Calculated properties

When Cu interstitial in a-As$_{2}$Se$_{3}$ (midgap Fermi level) is calculated with PBEsol on r2SCAN geometries (remark: the same calculation in r2SCAN missed its lab check; a learned potential made the glass; no lower charge was tried; the guest binds to a flaw of the glass in some cells), the energetically favoured charge state is -1 e.

When bismuth-doped SiGe (F-43m) with a dopant concentration of 7.3×10²⁰ atoms/cm³ (3.12% of the silicon replaced) (ordered alloy supercell, periodic charge-neutral doping, pristine r2SCAN lattice constants, SOC not included) is calculated with r2SCAN meta-GGA (remark: not checked against measurements), the Fermi energy referenced to the CBM (RBA, dopant-free host, same electron density) is 0.234 eV and the density of states at E$_{F}$ with the host bands unperturbed and E$_{F}$ shifted to give the same electron concentration is 4.9e+21 per eV per cm³.

When reacted F2 (split into 2 × F (on Si)) on Si(100)-(2×1):H,OH with one of each on every dimer and all OH along the same edge of the row (coverage = 0.85/nm2) is calculated with r2SCAN on r2SCAN+rVV10 geometries (remark: other products may be lower), the E$_{vac}$(with adsorbate) − E$_{vac}$(without adsorbate) is 0.24 eV.

We ran HISS on F on O's site in amorphous InGaZnO4 of low density (5.53 g/cm³) (at an O site originally bonded to Ga at 1.81 Å, Ga at 1.90 Å, In at 2.14 Å, Fermi level at the conduction band minimum, against ½F2 and ½O2) (remark: a learned potential made the glass; not checked against measurements; one site in one model) and found that its energy required to form the defect in charge state +1 is -0.85 eV.

When the band of the O-H stretch of OH bonded to Si (one mode per cell) at the reacting site after the step Mo(CO)6 → Mo(CO)5* + CO on alpha-cristobalite SiO$_{2}$ (101) surface carrying 4.9 × 10¹⁴ single silanols/cm² (slab model with a cell area of 1.6 nm²) is calculated with rev-vdW-DF2 (remark: such values missed their lab check in r2SCAN+rVV10; the product may have lower forms), the harmonic vibrational frequency is 3715 cm^-1.

We ran HSE06 on r2SCAN geometries on an H atom (neighbours Ga at 1.63 Å (which has 3 O), Zn at 1.71 Å (3 O); nearest O at 2.50 and 2.77 Å; H at 2.27 Å) at an O vacancy holding two H (charge 0; as two H on metals; the missing O was bonded to 2 Ga and 1 Zn; nearest metals Ga at 1.9 Å, Ga at 2.0 Å, Zn at 2.2 Å, Ga at 3.1 Å and Ga at 3.2 Å) in amorphous 1:3:2 indium-gallium-zinc oxide (remark: such values missed their lab check, which had only other elements; a learned potential made the glass) and found that its ²H quadrupole coupling constant C_Q is 0.097 MHz and its asymmetry η$_{Q}$ of the quadrupole coupling tensor is 0.10.

When the gas-phase dissociation CuH(vtms) → CuH + SiMe3(vinyl) (vtms: vinyltrimethylsilane) is calculated with PBE0-D3(BJ)//ωB97X-D3(BJ) (remark: not checked against measurements), the 0 K bond dissociation energy is 1.26 eV.

We ran PBE0-D3(BJ) on the gas-phase reaction TiCl3(NMe2) → TiCl3 + NMe2 (remark: not checked against measurements) and found that its DH_298 (bond dissociation enthalpy) is 289.7 kJ mol⁻¹ and its reaction entropy at a temperature of 298 K and a pressure of 1 bar is 179 J/(mol K).

We ran HSE06 ΔSCF on r2SCAN+rVV10 geometries on a Hf atom (bonded to 4 Cl, and to 2 F of the surface) of intact adsorbed HfCl4 on AlN(10-10), with one F on each top Al and one H on each top N (coverage 1.08 per nm²) (remark: not checked against measurements; less sure for a transition metal in a compound) and found that its Hf 4f7/2 binding energy shift relative to Hf bonded to 4 Cl in gas-phase HfCl$_{4}$ is -1.16 eV.

When the reaction [C8H17S]* + HfCl4 → Cl* + [C8H17S]HfCl3 at a full inhibitor layer of 1-octanethiol (bound by OctSH → C8H17S* + ½ H2; 6.1 per nm²) on pristine Cu(111) (surface cell area 1.48 nm², p = 10 Pa) is calculated with transition-state theory on optB88-vdW//r2SCAN+rVV10 (remark: not checked against measurements; from a constrained structure, not a true saddle; with estimated vibrations), the log k (base 10, k in s⁻¹) for the surface reaction from the adsorbed state at 250 °C is -25.4.

When the transition state of the gas-phase insertion MoH2Cp2 + SiCl2 → MoH(SiHCl2)Cp2 (singlet PES) is calculated with ωB97X-D3(BJ), the bond-breaking Mo···H distance is 2.64 angstrom, the Mayer bond order of the breaking Mo–H bond is 0.14, the length of the forming Mo–Si bond is 2.34 angstrom, the Mayer bond order of the forming Mo-Si bond is 1.00, the length of the forming Si–H bond is 1.51 angstrom and the Mayer bond order of the forming Si-H bond is 0.80.

When the gas-phase dissociative electron attachment e⁻ + CuF(NH2) → Cu(NH2) + F⁻ is calculated with r2SCAN-D4//ωB97X-D3(BJ) (remark: not checked against measurements; the double hybrid and the other functionals disagree), the thermochemical threshold at 0 K is 1.42 eV.